compound	symmetry	method	bulk modulus B0 [GPa]
orthorhombic PbSn₃Te₂Se₂	Cmmm, #65	SG4	51
hexagonal TiRhAs	P6̄2m, #189	DFT (PBEsol)	198
tetragonal Zr₄NiZn₃	P4/mmm, #123	DFT (PBEsol)	124
tetragonal IrPt₄Pd₃	I4/mmm, #139	PET-OMat-S (machine-learned potential)	219
tetragonal HfMnAu₄	P4/mmm, #123	DFT (PBEsol)	161
Sr2Ca6Si3Ge	Pm	PET-OMat-S+D3(BJ) (machine-learned potential)	37
tetragonal Sc₂TiRh₃	P4/mmm, #123	MACE-MPA-0 (machine-learned potential)	144
orthorhombic Fe₃Ni₂Pt₄	Imm2, #44	PET-OMat-S (machine-learned potential)	180
orthorhombic Zr₂RuRh	Amm2, #38	DFT (PBEsol)	184
orthorhombic Cr₂NiB₂	Immm, #71	MACE-MPA-0 (machine-learned potential)	275
tetragonal CaNb₂Ir₂	I4/mmm, #139	PET-OMAD-S (machine-learned potential)	152
triclinic PdGe₃P₂	P1, #1	PET-MAD-S 1.6 (machine-learned potential)	90
TaNb2Mo3	Cmmm	PET-OMat-S (machine-learned potential)	214
Ba4Mg4Si3Ge	Pm	DFT (r2SCAN)	35
RhPdAs	P4/nmm	DFT (PBEsol)	182
monoclinic Ca₆S₅	C2/m, #12	DFT (PBEsol)	52
monoclinic MgGaVS₃Se	Cm, #8	MACE-MPA-0 (machine-learned potential)	28
tetragonal Hf₃Cr₂N₅	I4/mmm, #139	DFT (PBEsol)	250
tetragonal Cu₈SiGe	P4/m, #83	hybrid DFT (HSE06)	131
monoclinic La₂AgF₈	C2/m, #12	DFT (PBEsol)	37
monoclinic CaAlGeO₄F	C2/c, #15	PBE0	122
rhombohedral Ca₂SCl₂	R3̄m, #166	r2SCAN+D3(BJ)	25
B3PAsSb	Cm	DFT (PBEsol)	135
monoclinic SrCaPd₆Ga	Cm, #8	DFT (PBEsol)	109